Relaxed structures from a DFT study of an adatom of Sb on free-standing monolayer 1T-ZrS2

They can include metastable forms and reference structures, such as a clean host or a free molecule. Learned potentials proposed many of the starting structures, and made any amorphous part.

A slab (S72SbZr36, charge +1, net moment 2 μB), relaxed in HSE06:
109
Lattice="22.0655 0 0 -11.0328 19.1093 0 0 0 19" pbc="T T F"
S 20.226 1.05 6.857
S 1.908 1.102 6.873
S 5.531 1.076 6.949
S 12.858 1.077 6.95
S 16.481 1.102 6.874
S 0.022 4.251 6.904
S 3.697 4.253 6.949
S 14.691 4.253 6.949
S 18.367 4.251 6.904
S -1.839 7.433 6.908
S 1.854 7.43 6.929
S 16.534 7.429 6.929
S -3.681 10.616 6.917
S 0.004 10.616 6.917
S 3.689 10.607 6.93
S 14.7 10.606 6.93
S 9.194 13.723 6.875
S -5.516 13.802 6.909
S -1.838 13.806 6.917
S 1.839 13.802 6.91
S 5.524 13.782 6.907
S 12.864 13.782 6.906
S -7.341 17.003 6.905
S -3.673 17.001 6.929
S -0.004 17.001 6.93
S 3.665 17.003 6.906
S 7.367 16.993 6.861
S 11.022 16.992 6.859
S 9.194 1.078 6.959
S 7.363 4.252 6.978
S 11.026 4.252 6.978
S 5.53 7.425 6.959
S 9.194 7.425 6.979
S 12.858 7.425 6.959
S 7.361 10.598 6.951
S 11.028 10.598 6.951
Zr 0.098 0.058 8.188
Zr 18.29 0.058 8.191
Zr 9.194 15.811 8.192
Zr -1.838 3.197 8.293
Zr -3.674 6.381 8.337
Zr -0.003 6.381 8.337
Zr -1.838 9.56 8.346
Zr -7.345 12.738 8.339
Zr -3.674 12.739 8.346
Zr -0.003 12.739 8.347
Zr 3.668 12.738 8.339
Zr -9.184 15.92 8.295
Zr -5.509 15.918 8.338
Zr 1.832 15.918 8.339
Zr 5.507 15.92 8.297
Zr 3.719 -0.002 8.373
Zr 7.367 0.003 8.381
Zr 11.022 0.003 8.382
Zr 14.669 -0.001 8.374
Zr 1.857 3.223 8.372
Zr 5.527 3.192 8.403
Zr 9.194 3.19 8.417
Zr 12.862 3.192 8.404
Zr 16.531 3.223 8.372
Zr 3.685 6.38 8.38
Zr 7.359 6.369 8.417
Zr 11.03 6.369 8.417
Zr 14.703 6.38 8.381
Zr 5.513 9.545 8.382
Zr 9.194 9.544 8.405
Zr 12.876 9.545 8.382
Zr -5.514 9.557 8.354
Zr 1.837 9.557 8.354
Zr 7.333 12.706 8.375
Zr 11.056 12.706 8.374
Zr -1.838 15.923 8.355
S -0.012 2.086 9.726
S 18.4 2.087 9.727
S 7.383 14.893 9.729
S 11.006 14.893 9.729
S 9.195 18.05 9.697
S -9.233 18.058 9.727
S 5.556 18.059 9.729
S 3.665 2.117 9.806
S 7.352 2.113 9.834
S 11.037 2.113 9.834
S 14.724 2.117 9.807
S -1.838 5.286 9.757
S 1.824 5.311 9.799
S 5.505 5.311 9.833
S 12.884 5.312 9.834
S 16.565 5.311 9.8
S -3.672 8.489 9.78
S -0.005 8.489 9.78
S 3.667 8.5 9.809
S 7.347 8.502 9.835
S 11.041 8.502 9.835
S 14.722 8.5 9.809
S -5.517 11.685 9.781
S -1.839 11.679 9.78
S 1.84 11.685 9.781
S 5.507 11.691 9.802
S 9.194 11.693 9.808
S 12.882 11.691 9.801
S -7.375 14.876 9.759
S -3.684 14.862 9.781
S 0.007 14.862 9.781
S 3.698 14.876 9.76
S -5.522 18.035 9.8
S -1.839 18.037 9.809
S 1.845 18.035 9.801
S 9.194 5.309 9.851
Sb 9.196 18.055 12.143

A slab (S72SbZr36, net moment 1 μB), relaxed in HSE06:
109
Lattice="22.0655 0 0 -11.0328 19.1093 0 0 0 19" pbc="T T F"
S -3.682 10.615 7.047
S -0.001 10.613 7.045
S -1.845 13.805 7.039
S 1.842 13.804 7.045
S 0 16.991 7.047
S 5.519 1.1 7.11
S 9.187 1.071 7.075
S 12.881 1.065 7.066
S 16.575 1.054 7.117
S 0.002 4.224 7.124
S 3.674 4.23 7.139
S 7.338 4.244 7.109
S 14.725 4.239 7.083
S 18.407 4.228 7.117
S 11.03 4.251 7.08
S -1.834 7.418 7.072
S 1.834 7.42 7.076
S 5.518 7.426 7.084
S 9.193 7.432 7.087
S 12.867 7.432 7.08
S 16.551 7.423 7.067
S 3.679 10.616 7.057
S 7.361 10.618 7.085
S 11.027 10.632 7.11
S 14.699 10.617 7.076
S -5.536 13.817 7.079
S 5.524 13.811 7.077
S 9.207 13.813 7.14
S 12.84 13.779 7.11
S -3.7 16.996 7.079
S 3.693 16.989 7.072
S 7.375 16.995 7.124
S -7.404 17.015 7.169
S 1.726 0.999 7.336
S 20.34 0.996 7.325
S 11.03 17.116 7.335
Zr 11.048 0.003 8.483
Zr 3.745 0.075 8.511
Zr 9.203 3.188 8.518
Zr 12.878 3.182 8.503
Zr 16.553 3.183 8.546
Zr -3.666 6.36 8.514
Zr -0.007 6.364 8.532
Zr 3.662 6.38 8.517
Zr 7.359 6.38 8.521
Zr 11.039 6.366 8.522
Zr 14.716 6.366 8.503
Zr 9.187 9.546 8.522
Zr 12.874 9.546 8.519
Zr 16.554 9.54 8.484
Zr -1.839 9.552 8.483
Zr 1.834 9.557 8.487
Zr 5.509 9.559 8.498
Zr -7.334 12.718 8.534
Zr -3.674 12.738 8.473
Zr 0 12.739 8.471
Zr 3.673 12.743 8.487
Zr 7.338 12.748 8.518
Zr 12.838 15.828 8.509
Zr -5.517 15.925 8.547
Zr -1.836 15.923 8.473
Zr 1.841 15.926 8.483
Zr 5.517 15.934 8.534
Zr -3.649 19.102 8.534
Zr 3.692 19.104 8.514
Zr 18.407 0.007 8.582
Zr 1.832 3.19 8.584
Zr 5.53 3.222 8.599
Zr 20.23 3.165 8.581
Zr 11.006 12.708 8.6
Zr 9.184 15.927 8.584
Zr 0 -0.001 9.085
S 11.04 2.115 9.936
S 12.877 5.305 9.941
S -3.676 8.508 9.926
S -0.004 8.517 9.93
S 3.669 8.512 9.936
S 14.722 8.49 9.937
S -5.495 11.667 9.931
S -1.839 11.684 9.907
S 1.828 11.684 9.914
S 5.495 11.676 9.936
S -3.66 14.853 9.928
S -0.005 14.86 9.907
S 3.654 14.855 9.931
S -1.818 18.035 9.93
S 1.826 18.039 9.925
S 3.705 2.125 10.025
S 7.383 2.121 9.971
S 14.696 2.12 9.951
S 18.357 2.141 10.017
S 5.517 5.342 9.98
S 9.198 5.311 9.952
S 16.545 5.323 9.952
S -1.848 5.355 9.979
S 1.844 5.358 9.983
S 7.345 8.499 9.951
S 11.032 8.488 9.953
S 9.165 11.66 9.981
S 12.887 11.656 9.972
S -7.338 14.822 9.964
S 7.315 14.834 9.983
S 11.046 14.839 10.025
S 5.471 18.033 9.98
S -5.472 18.054 9.965
S 0.002 2.345 10.144
S 9.002 17.935 10.145
S -8.943 17.903 10.15
Sb -10.344 18.712 11.961

A slab (S72SbZr36, net moment 1 μB), relaxed in HSE06:
109
Lattice="22.0655 0 0 -11.0328 19.1093 0 0 0 19" pbc="T T F"
S 9.194 1.086 7.214
S 12.859 1.077 7.211
S 16.499 1.1 7.177
S 11.004 4.271 7.24
S 14.67 4.271 7.213
S 18.33 4.272 7.176
S -1.815 7.411 7.241
S 12.836 7.445 7.242
S 16.53 7.436 7.213
S -3.665 10.599 7.205
S 0.026 10.597 7.24
S 14.689 10.604 7.217
S -5.51 13.783 7.183
S -1.812 13.785 7.2
S 1.869 13.789 7.24
S -7.349 16.982 7.186
S -3.659 16.989 7.182
S 0.021 16.983 7.203
S 3.708 16.975 7.24
S 5.526 1.1 7.253
S 0.033 4.196 7.337
S 3.675 4.232 7.328
S 7.326 4.263 7.304
S 1.853 7.402 7.315
S 5.501 7.422 7.326
S 9.166 7.448 7.308
S 3.694 10.607 7.297
S 7.356 10.635 7.328
S 11.005 10.633 7.306
S 5.55 13.804 7.316
S 9.207 13.809 7.33
S 12.843 13.772 7.255
S 7.416 16.983 7.338
S 1.775 1.045 7.383
S 20.315 1.01 7.354
S 11.016 17.048 7.382
Zr 11.022 0.001 8.632
Zr 18.298 0.094 8.561
Zr 20.101 3.216 8.559
Zr -5.523 9.564 8.634
Zr -7.335 12.736 8.641
Zr -3.664 12.732 8.622
Zr -9.155 15.9 8.646
Zr -5.493 15.911 8.61
Zr -1.826 15.917 8.621
Zr -7.315 19.088 8.645
Zr -3.665 19.093 8.638
Zr 14.669 -0.001 8.657
Zr 1.937 3.19 8.74
Zr 9.197 3.186 8.689
Zr 12.841 3.195 8.655
Zr 16.471 3.23 8.667
Zr -3.697 6.406 8.658
Zr -0.017 6.353 8.733
Zr 11.023 6.375 8.712
Zr 14.687 6.391 8.656
Zr 1.834 9.55 8.709
Zr -1.835 9.551 8.656
Zr 5.52 9.553 8.743
Zr 12.872 9.551 8.692
Zr 0.008 12.735 8.663
Zr 3.68 12.746 8.709
Zr 9.239 15.836 8.739
Zr 1.844 15.923 8.655
Zr 5.523 15.948 8.735
Zr 5.555 3.173 8.776
Zr 3.677 6.39 8.792
Zr 7.358 6.369 8.758
Zr 9.196 9.552 8.76
Zr 7.338 12.73 8.793
Zr 11.062 12.711 8.778
Zr -10.935 19.052 8.99
S -3.662 14.854 10.05
S 7.383 2.079 10.142
S 11.036 2.106 10.098
S 14.686 2.133 10.095
S 18.334 2.155 10.065
S -1.899 5.295 10.09
S 12.876 5.305 10.108
S 16.529 5.324 10.096
S -3.685 8.501 10.09
S -0.019 8.493 10.132
S 14.728 8.499 10.1
S -5.494 11.677 10.069
S -1.84 11.677 10.083
S 1.83 11.683 10.127
S 12.924 11.675 10.145
S -7.305 14.847 10.077
S 0 14.865 10.082
S 3.668 14.879 10.132
S -5.477 18.013 10.076
S -1.827 18.029 10.067
S 1.827 18.051 10.089
S 5.497 18.107 10.09
S 3.699 2.08 10.178
S 1.826 5.289 10.195
S 5.524 5.296 10.197
S 9.206 5.291 10.159
S 3.665 8.505 10.189
S 7.352 8.494 10.189
S 11.054 8.49 10.161
S 5.499 11.682 10.19
S 9.207 11.677 10.199
S 7.366 14.885 10.195
S 11.081 14.867 10.179
S -8.99 17.93 10.165
S -0.171 2.241 10.277
S 9.006 18.136 10.279
Sb 21.423 0.371 11.824

A slab (S72SbZr36, net moment 3 μB), relaxed in HSE06:
109
Lattice="22.0655 0 0 -11.0328 19.1093 0 0 0 19" pbc="T T F"
S 1.894 1.094 6.854
S 5.529 1.075 6.94
S 9.194 1.073 6.945
S 12.86 1.075 6.94
S 16.495 1.094 6.855
S 20.227 1.067 6.864
S 0.018 4.254 6.906
S 3.695 4.252 6.94
S 14.694 4.252 6.94
S 18.37 4.254 6.906
S -1.838 7.435 6.918
S 1.848 7.432 6.932
S 5.525 7.427 6.945
S 12.863 7.427 6.945
S 16.54 7.432 6.932
S -3.678 10.617 6.93
S 0.002 10.617 6.93
S 3.683 10.61 6.932
S 7.36 10.601 6.94
S 11.029 10.601 6.94
S 14.706 10.61 6.932
S 9.194 13.739 6.855
S -5.514 13.801 6.918
S -1.838 13.804 6.93
S 1.837 13.801 6.918
S 5.52 13.784 6.906
S 12.868 13.783 6.906
S -7.341 16.999 6.906
S -3.673 16.995 6.932
S -0.004 16.995 6.932
S 3.664 16.999 6.906
S 7.353 16.985 6.865
S 11.036 16.985 6.864
S 7.361 4.251 6.961
S 11.027 4.251 6.961
S 9.194 7.426 6.961
Zr 0.088 0.051 8.209
Zr 18.301 0.052 8.211
Zr 9.195 15.825 8.211
Zr -1.838 3.186 8.304
Zr -3.675 6.371 8.349
Zr -0.002 6.371 8.349
Zr -7.353 12.742 8.349
Zr 3.676 12.742 8.35
Zr -9.193 15.925 8.304
Zr -5.517 15.923 8.349
Zr 1.84 15.923 8.349
Zr 5.517 15.925 8.305
Zr 3.703 0.001 8.364
Zr 7.361 0.002 8.374
Zr 11.028 0.002 8.374
Zr 14.686 0.001 8.364
Zr 1.852 3.208 8.364
Zr 5.522 3.189 8.387
Zr 9.194 3.188 8.399
Zr 12.867 3.189 8.387
Zr 16.537 3.208 8.364
Zr 3.681 6.375 8.374
Zr 7.357 6.37 8.399
Zr 11.032 6.37 8.399
Zr 14.707 6.375 8.374
Zr -5.516 9.556 8.364
Zr -1.838 9.555 8.361
Zr 1.839 9.556 8.365
Zr 5.515 9.551 8.374
Zr 9.194 9.55 8.387
Zr 12.874 9.551 8.374
Zr -3.678 12.741 8.362
Zr 0.001 12.741 8.362
Zr 7.343 12.719 8.365
Zr 11.046 12.719 8.365
Zr -1.839 15.925 8.365
S -0.008 2.09 9.738
S 18.397 2.091 9.739
S 7.38 14.888 9.739
S 11.009 14.888 9.739
S 9.195 18.049 9.707
S -9.227 18.058 9.738
S 5.55 18.058 9.739
S 3.668 2.119 9.802
S 7.352 2.116 9.822
S 11.036 2.116 9.822
S 14.72 2.119 9.802
S -1.838 5.287 9.771
S 1.83 5.305 9.804
S 5.508 5.31 9.822
S 9.194 5.309 9.837
S 12.88 5.31 9.822
S 16.559 5.306 9.804
S -3.675 8.488 9.792
S -0.002 8.488 9.792
S 3.672 8.497 9.807
S 7.35 8.501 9.822
S 11.038 8.501 9.822
S 14.717 8.498 9.807
S -5.52 11.684 9.792
S -1.839 11.679 9.796
S 1.843 11.684 9.792
S 5.515 11.689 9.805
S 9.194 11.69 9.803
S 12.873 11.689 9.804
S -7.374 14.875 9.771
S -3.683 14.865 9.792
S 0.006 14.865 9.792
S 3.697 14.875 9.771
S -5.524 18.043 9.804
S -1.838 18.042 9.807
S 1.847 18.043 9.804
Sb 9.206 18.054 12.146

A slab (S72SbZr36, charge -1), relaxed in r2SCAN+rVV10:
109
Lattice="22.0701 0 0 -11.035 19.1132 0 0 0 19" pbc="T T F"
S 9.169 1.072 7.242
S 12.868 1.054 7.204
S 10.997 4.278 7.224
S 14.72 4.264 7.21
S 0.019 16.96 7.246
S 16.556 1.059 7.264
S 7.296 4.273 7.335
S 16.594 7.431 7.265
S 9.149 7.489 7.348
S 12.854 7.468 7.257
S -3.643 10.596 7.29
S 14.709 10.639 7.295
S -5.523 13.805 7.309
S -1.807 13.778 7.28
S 3.731 16.937 7.336
S -3.691 16.983 7.277
S 5.476 1.076 7.371
S 18.479 4.219 7.36
S -1.783 7.398 7.38
S 5.478 7.453 7.429
S 0.038 10.588 7.364
S 3.69 10.62 7.444
S 10.998 10.682 7.414
S 1.885 13.767 7.358
S -7.414 16.981 7.426
S 0.019 4.198 7.537
S 3.599 4.22 7.489
S 1.833 7.408 7.455
S 7.344 10.689 7.488
S 5.559 13.8 7.503
S 12.836 13.863 7.456
S 20.379 0.992 7.639
S 7.461 16.902 7.593
S 1.674 0.991 7.706
S 9.181 13.952 7.692
S 10.95 17.047 7.867
Zr 11.022 0.005 8.644
Zr 12.868 3.193 8.618
Zr 14.692 0.002 8.696
Zr 18.345 0.019 8.74
Zr 9.192 3.187 8.686
Zr 16.544 3.2 8.699
Zr 11.034 6.383 8.695
Zr 14.704 6.384 8.655
Zr 16.555 9.547 8.71
Zr -3.67 12.735 8.705
Zr -1.826 15.928 8.693
Zr 1.844 15.928 8.743
Zr -3.694 19.109 8.729
Zr 5.515 3.185 8.834
Zr 7.354 6.377 8.805
Zr 18.394 6.36 8.768
Zr -1.832 9.545 8.782
Zr 12.867 9.586 8.751
Zr -7.344 12.728 8.784
Zr 0.008 12.735 8.77
Zr -5.485 15.93 8.777
Zr 3.648 0.012 8.861
Zr -0.007 6.343 8.918
Zr 3.667 6.36 8.895
Zr 1.842 9.549 8.869
Zr 5.517 9.567 8.892
Zr 9.198 9.572 8.859
Zr 3.688 12.755 8.889
Zr 11.014 12.787 8.933
Zr 5.523 15.961 8.913
Zr 1.822 3.143 9.03
Zr 20.208 3.14 8.951
Zr 7.366 12.771 9.01
Zr -9.124 15.912 8.974
Zr 9.211 15.973 9.41
Zr 11.008 18.998 9.501
S 11.048 2.128 10.09
S 14.661 2.15 10.103
S 12.877 5.296 10.096
S 16.503 5.324 10.142
S 14.733 8.468 10.14
S -1.804 18.049 10.124
S 1.8 18.08 10.129
S 7.41 2.112 10.187
S 9.231 5.289 10.165
S -3.7 8.5 10.191
S 11.071 8.459 10.206
S -5.474 11.655 10.172
S -1.85 11.688 10.192
S -3.629 14.846 10.164
S -0.016 14.881 10.174
S -5.41 18.021 10.225
S 5.382 18.124 10.242
S 18.246 2.2 10.254
S 5.552 5.302 10.285
S -1.901 5.351 10.315
S -0.029 8.522 10.293
S 3.67 8.498 10.327
S 7.371 8.469 10.291
S 12.967 11.611 10.255
S 1.8 11.692 10.28
S -7.222 14.801 10.286
S 3.603 14.893 10.287
S 3.753 2.114 10.356
S 1.843 5.346 10.388
S 9.217 11.634 10.382
S 5.474 11.662 10.373
S 7.211 14.844 10.534
S -8.838 17.959 10.532
S -0.037 2.222 10.566
S 11.324 14.644 10.574
S 8.713 18.386 10.618
Sb 10.393 17.067 11.796

A slab (S72SbZr36, charge -1), relaxed in r2SCAN+rVV10:
109
Lattice="22.0701 0 0 -11.035 19.1132 0 0 0 19" pbc="T T F"
S 9.19 7.387 7.234
S 12.877 7.408 7.24
S 7.344 10.616 7.215
S 11.047 10.619 7.21
S 14.73 10.655 7.246
S 11.041 4.184 7.341
S -1.831 7.431 7.29
S 1.833 7.421 7.286
S 5.506 7.398 7.262
S 16.565 7.429 7.262
S -3.67 10.666 7.273
S 0.008 10.665 7.281
S 3.667 10.657 7.262
S 9.202 13.807 7.267
S 12.898 13.878 7.343
S 9.199 1.021 7.442
S -0.022 4.183 7.439
S 3.653 4.185 7.415
S 7.336 4.18 7.36
S 14.72 4.205 7.358
S 18.433 4.202 7.402
S -5.506 13.867 7.365
S -1.829 13.858 7.365
S 1.846 13.872 7.377
S 5.505 13.892 7.357
S 5.469 1.016 7.501
S 12.936 1.008 7.485
S -7.367 17.03 7.513
S -3.683 17.003 7.457
S 0.025 17 7.459
S 3.714 17.031 7.53
S 11.066 17.123 7.594
S 7.35 17.151 7.632
S 1.727 0.972 7.691
S 16.699 0.952 7.689
S 20.23 0.954 7.853
Zr 9.196 9.549 8.627
Zr 12.88 9.545 8.646
Zr 3.661 6.351 8.75
Zr 7.351 6.367 8.707
Zr 11.04 6.369 8.693
Zr 14.728 6.361 8.716
Zr 5.515 9.544 8.658
Zr -5.52 9.569 8.683
Zr -1.833 9.568 8.69
Zr 1.85 9.565 8.702
Zr -7.354 12.747 8.749
Zr 7.353 12.729 8.702
Zr 11.048 12.725 8.703
Zr 9.209 15.88 8.739
Zr 9.195 3.181 8.819
Zr 12.879 3.185 8.83
Zr 16.561 3.154 8.838
Zr -3.692 6.398 8.754
Zr 0.01 6.388 8.766
Zr -3.671 12.754 8.771
Zr 0.01 12.756 8.778
Zr 3.69 12.751 8.765
Zr 1.816 3.146 8.926
Zr 5.507 3.182 8.87
Zr -1.856 3.253 8.949
Zr -5.529 15.931 8.902
Zr -1.829 15.936 8.877
Zr 1.872 15.937 8.917
Zr 5.573 15.932 8.942
Zr 12.847 15.917 8.92
Zr -3.683 19.109 8.908
Zr 0.02 19.111 8.901
Zr 14.763 0.008 9.019
Zr -7.383 19.109 9.02
Zr 10.991 19.105 9.406
Zr 18.508 0.037 9.489
S -3.681 8.543 10.147
S 3.692 8.527 10.139
S 7.368 8.507 10.105
S 11.032 8.506 10.096
S 14.706 8.524 10.118
S 5.531 11.633 10.143
S 9.202 11.625 10.109
S 12.874 11.632 10.134
S 1.851 5.427 10.246
S 5.53 5.362 10.213
S 9.202 5.353 10.176
S 12.869 5.362 10.184
S 16.533 5.416 10.205
S 0.001 8.542 10.158
S -5.517 11.655 10.173
S -1.835 11.663 10.186
S 1.849 11.658 10.185
S 11.042 14.716 10.247
S 7.375 2.152 10.305
S 11.034 2.159 10.29
S 14.695 2.197 10.344
S -1.849 5.456 10.263
S 7.366 14.707 10.252
S -7.34 14.786 10.296
S -3.663 14.823 10.287
S -0.002 14.826 10.294
S 3.68 14.794 10.311
S -1.83 18.044 10.337
S 3.705 2.17 10.387
S -5.477 18.024 10.386
S 1.815 18.039 10.386
S 18.297 2.481 10.508
S -9.106 17.94 10.539
S 0.046 2.487 10.56
S 9.149 17.472 10.612
S 5.456 17.974 10.556
Sb 20.483 0.474 11.79

A slab (S72SbZr36, charge -1, net moment 2 μB), relaxed in r2SCAN+rVV10:
109
Lattice="22.0701 0 0 -11.035 19.1132 0 0 0 19" pbc="T T F"
S 5.525 1.095 7.106
S 9.193 1.071 7.085
S 12.884 1.065 7.076
S 16.578 1.055 7.124
S 0.003 4.229 7.131
S 3.677 4.234 7.141
S 7.345 4.245 7.117
S 14.729 4.239 7.095
S 18.411 4.23 7.124
S 11.035 4.25 7.088
S -1.833 7.421 7.084
S 1.838 7.423 7.089
S 5.52 7.428 7.096
S 9.197 7.433 7.093
S 12.872 7.433 7.088
S 16.555 7.425 7.075
S -3.679 10.617 7.063
S 0.001 10.616 7.061
S 3.682 10.618 7.075
S 7.363 10.62 7.096
S 11.032 10.631 7.117
S 14.704 10.618 7.084
S -5.533 13.816 7.088
S -1.844 13.808 7.053
S 1.843 13.807 7.062
S 5.526 13.812 7.09
S 9.208 13.814 7.142
S 12.849 13.783 7.107
S -3.696 16.998 7.088
S 0.001 16.993 7.063
S 3.693 16.991 7.085
S 7.375 16.998 7.132
S -7.395 17.013 7.166
S 1.739 1.008 7.317
S 20.335 1.002 7.308
S 11.032 17.104 7.317
Zr 11.045 0.006 8.506
Zr 3.749 0.075 8.524
Zr 9.201 3.191 8.538
Zr 12.876 3.186 8.524
Zr -3.669 6.364 8.533
Zr 3.669 6.38 8.542
Zr 7.361 6.38 8.544
Zr 11.037 6.371 8.54
Zr 14.714 6.371 8.523
Zr 9.191 9.549 8.544
Zr 16.554 9.546 8.505
Zr -1.842 9.557 8.508
Zr 1.835 9.559 8.513
Zr 5.515 9.559 8.526
Zr 12.873 9.551 8.537
Zr -3.68 12.745 8.499
Zr -0.002 12.744 8.497
Zr 3.675 12.746 8.513
Zr 7.345 12.747 8.543
Zr 12.846 15.831 8.525
Zr -1.842 15.929 8.499
Zr 1.838 15.931 8.508
Zr 3.689 19.11 8.534
Zr 18.407 0.007 8.596
Zr 1.838 3.193 8.597
Zr 5.531 3.22 8.61
Zr 16.554 3.186 8.565
Zr 20.233 3.169 8.596
Zr -0.006 6.366 8.551
Zr -7.34 12.723 8.552
Zr 11.013 12.715 8.61
Zr -5.524 15.932 8.56
Zr 5.52 15.936 8.552
Zr 9.19 15.926 8.598
Zr -3.653 19.11 8.552
Zr -0.001 0 9.042
S -1.842 11.688 9.943
S -0.007 14.866 9.943
S 3.7 2.126 10.048
S 7.378 2.125 10.001
S 11.04 2.119 9.967
S 14.699 2.122 9.981
S 18.362 2.142 10.042
S 5.516 5.34 10.014
S 9.197 5.314 9.985
S 12.876 5.309 9.974
S 16.547 5.324 9.981
S -1.85 5.355 10.008
S 1.842 5.355 10.011
S -3.679 8.511 9.958
S -0.006 8.518 9.962
S 3.668 8.515 9.971
S 7.344 8.503 9.984
S 11.033 8.493 9.985
S 14.721 8.494 9.966
S -5.501 11.672 9.965
S 1.827 11.688 9.951
S 5.496 11.68 9.971
S 9.169 11.668 10.014
S 12.885 11.662 10.001
S -7.344 14.83 9.995
S 7.319 14.841 10.012
S 11.045 14.846 10.049
S -3.667 14.86 9.959
S 3.656 14.861 9.962
S -1.824 18.043 9.966
S 1.826 18.046 9.958
S 5.474 18.04 10.009
S -5.48 18.06 9.995
S 0.002 2.331 10.155
S -8.957 17.915 10.155
S 9.019 17.948 10.155
Sb -10.362 18.738 11.947

A slab (S72SbZr36, charge -1), relaxed in r2SCAN+rVV10:
109
Lattice="22.0701 0 0 -11.035 19.1132 0 0 0 19" pbc="T T F"
S 9.188 7.398 7.24
S 12.876 7.379 7.226
S 7.337 10.645 7.243
S 11.021 10.61 7.204
S 14.725 10.609 7.209
S 11.022 4.176 7.337
S 14.731 4.174 7.347
S -1.833 7.416 7.283
S 1.832 7.424 7.293
S 5.504 7.42 7.267
S 16.563 7.393 7.255
S -3.667 10.649 7.259
S -0.008 10.657 7.28
S 3.669 10.656 7.271
S 12.87 13.8 7.259
S 9.172 13.871 7.334
S 12.867 1.013 7.428
S 0.024 4.18 7.435
S 3.641 4.194 7.411
S 7.343 4.196 7.368
S 18.418 4.181 7.403
S 1.827 13.848 7.357
S -5.504 13.884 7.354
S -1.847 13.864 7.373
S 5.505 13.858 7.355
S 3.682 16.994 7.441
S 9.128 1.002 7.486
S 16.603 1.008 7.485
S -3.715 17.024 7.529
S -0.029 16.992 7.45
S 7.37 17.022 7.502
S -7.346 17.143 7.63
S 11.006 17.119 7.592
S 5.37 0.947 7.7
S 20.348 0.963 7.687
S 1.84 0.948 7.862
Zr 9.188 9.536 8.643
Zr 12.872 9.541 8.62
Zr -3.662 6.343 8.743
Zr 7.339 6.352 8.723
Zr 11.028 6.361 8.689
Zr 14.717 6.359 8.697
Zr 16.554 9.534 8.654
Zr -1.851 9.558 8.701
Zr 1.833 9.562 8.691
Zr 5.52 9.561 8.685
Zr 7.354 12.74 8.741
Zr 11.021 12.716 8.695
Zr 14.718 12.719 8.698
Zr 12.864 15.869 8.73
Zr 9.187 3.178 8.833
Zr 12.872 3.174 8.807
Zr -0.012 6.385 8.767
Zr 3.691 6.392 8.76
Zr -3.69 12.743 8.762
Zr -0.01 12.748 8.774
Zr 3.672 12.747 8.764
Zr 5.504 3.146 8.858
Zr 20.254 3.138 8.915
Zr 16.561 3.175 8.853
Zr -5.571 15.923 8.94
Zr -1.871 15.929 8.911
Zr 1.83 15.928 8.864
Zr 5.53 15.924 8.888
Zr 9.224 15.911 8.912
Zr -0.02 19.103 8.893
Zr 3.682 19.102 8.89
Zr 7.308 -0.001 9.023
Zr 1.851 3.251 8.953
Zr 7.382 19.102 9.009
Zr -10.988 19.101 9.415
Zr 3.566 0.026 9.493
S -3.694 8.519 10.135
S 7.364 8.52 10.119
S 11.038 8.498 10.091
S 14.7 8.498 10.098
S -5.533 11.625 10.139
S 9.196 11.627 10.128
S 12.866 11.617 10.102
S 12.869 5.344 10.167
S -1.855 5.418 10.241
S 5.535 5.414 10.216
S 9.204 5.355 10.186
S 16.537 5.352 10.202
S -0.004 8.538 10.158
S 3.679 8.54 10.15
S -1.849 11.652 10.183
S 1.835 11.66 10.182
S 5.516 11.652 10.168
S -7.368 14.698 10.248
S 11.027 14.705 10.239
S 11.04 2.149 10.284
S 14.695 2.143 10.289
S 1.844 5.453 10.266
S -3.678 14.785 10.308
S 0.004 14.82 10.286
S 3.663 14.819 10.276
S 7.338 14.781 10.286
S 1.832 18.036 10.324
S 7.377 2.186 10.353
S 18.361 2.163 10.373
S -1.811 18.029 10.383
S 5.475 18.018 10.371
S 3.762 2.478 10.521
S 9.102 17.934 10.534
S -0.051 2.483 10.554
S -9.16 17.458 10.608
S -5.455 17.96 10.559
Sb 1.621 0.449 11.796
